Within DFT (r2SCAN), Ru₃NbTaTi in Amm2 (-1.2% biaxial strain parallel to (010)) is found to have a volume of 15.1 Å³ per atom. Cd4SnS3Te2 in I4mm was studied in DFT (LDA), where its volume equals 23.0 Å³ per atom. Within DFT (PBE), Bi₂PtIn₂ in C2/c is found to have a volume of 26.4 Å³ per atom. Within MACE-MPA-0 (machine-learned potential), Ba2ZrTe4 in I4/mmm is found to have a volume of 39.0 Å³ per atom. AlNaO₂ in R3m (under 4.5 GPa) was studied in DFT (PBE), where its volume equals 10.3 Å³ per atom. Within DFT (PBE), Ca₂Li₂SbAs in Pmm2 (+1.2% [100] uniaxial strain) is found to have a volume of 24.1 Å³ per atom. Co₂Cu in P6̄m2 was studied in DFT (PBE), where its volume equals 11.3 Å³ per atom. NbHf₂CN₂ in Imm2 was studied in PET-OMAD-S (machine-learned potential), where its volume equals 11.3 Å³ per atom. MnMgO₂ in P3m1 was studied in PET-OMat-S (machine-learned potential) (remark: not the ground state), where its volume equals 13.3 Å³ per atom. WZrK₂Se₆ in P4/mmm was studied in DFT (PBEsol), where its volume equals 26.4 Å³ per atom. CoCuAl2 in P4/mmm (at 5 GPa) was studied in DFT (PBEsol), where its volume equals 11.7 Å³ per atom. Within DFT (PBEsol), Ni₃PdGe₄ in Pm (-0.8% biaxial strain parallel to (010)) is found to have a volume of 13.7 Å³ per atom. Within DFT (r2SCAN), TaScO₄ in P4̄m2 is found to have a volume of 10.5 Å³ per atom. Within SevenNet-l3i5 (machine-learned potential), VTiSi₄ in Amm2 (+2.4% biaxial strain parallel to (010)) is found to have a volume of 14.0 Å³ per atom. Within SevenNet-0 (machine-learned potential), ZrHfY₄O₁₀ in Amm2 (+1.5% biaxial strain parallel to (100)) is found to have a volume of 16.3 Å³ per atom. MoW₃S₂Se₆ in P3m1 was studied in rev-vdW-DF2, where its volume equals 20.3 Å³ per atom.